Computed values

r²SCAN+U run on CoPtF6 (0001) surface [R-3, No. 148], terminated by half a layer of Co over 3 F finished: surface energy γ = 0.79 J/m²
r2SCAN meta-GGA run on LaRhIrGe2 (100) surface [P4/nmm, No. 129], terminated by LaRhIrGe2 over LaRhIrGe2 finished: surface energy γ = 1.30 J/m²
r2SCAN meta-GGA run on HfTiO4 [Cmmm], (100) surface, ending in O over HfTiO2 finished: surface energy γ = 1.02 J/m²
r2SCAN meta-GGA run on MoZn7 (110) surface [Fm-3m, No. 225], terminated by half a layer of Zn over MoZn3 finished: surface energy γ = 1.36 J/m²
r2SCAN meta-GGA run on HgGa4As4S (11-20) surface [R3m, No. 160], terminated by HgGa4As4S over HgGa4As4S finished: surface energy γ = 0.60 J/m²
r2SCAN meta-GGA run on MoO3 (100) surface [Pna21, No. 33], terminated by O over half a layer of O and Mo finished: surface energy γ = 0.41 J/m²
r2SCAN meta-GGA run on TmBe13 (110) surface [Fm-3c, No. 226], terminated by half a layer of TmBe over Be finished: surface energy γ = 2.59 J/m²
r2SCAN meta-GGA run on Mg2V2O7 [C2/c], (011) surface, ending in 2 O over O finished: surface energy γ = 0.65 J/m²